First-principles data

## initially clean MgO(100) with 8.5 adsorbed HF molecules per nm², 1.41 nm² surface cell
r2SCAN+rVV10 results
remark: a rebuilt layer, which a real surface needn't reach; from a provisional projection
⟨ICOHP⟩ of intact O–Mg back bonds before modification (lifted surface O bearing 2 added H): -1.41 eV
mean ICOHP after surface treatment for the intact oxygen–magnesium back bonds of a lifted surface O attached to 2 added H: -1.39 eV